{"formula": "amorphous InGaZnO4 (a-InGaZnO4)", "case": "O atom (bonded to 1 In, 1 Ga and 1 Zn; 3.26 Å from the defect) at an O vacancy (charge +2; the missing O was bonded to 2 In, 1 Ga and 1 Zn; nearest metals Ga at 2.1 Å, In at 2.4 Å, Zn at 2.6 Å, In at 2.8 Å and Zn at 3.2 Å)", "xc": "HSE06 on r2SCAN geometries", "remark": "such values missed their lab check; a learned potential made the glass; includes a lasting rearrangement of the glass", "electric quadrupole coupling constant C_Q of the O-17 nucleus [MHz]": 5.71}